ScC3O6H3 (R3m) (on the lattice of YC3O6H3) was studied in DD-RSH-CAM, where its theoretical band gap equals 7.43 eV.

Within hybrid DFT (HSE06), Bi6WO12 (R-3, rhombohedral) is found to have a theoretical band gap of 3.42 eV.